DFT results

With RPBE on r2SCAN geometries, we obtain for one impact of a neutral 50 eV Ar atom on Cl-Si(100)(2×1) with one Si-Cl bond on each dimer atom (incident at 30° from the normal, on a line that passes 1.64 Å from Cl 1.9 Å above the top and 1.67 Å from Si at the top, slab at 0 K, at the moment of the greatest force on the projectile) (remark: not checked against measurements; one trajectory, not a mean) a relative potential energy (reference: substrate at rest, projectile far from the surface) of 23.62 eV.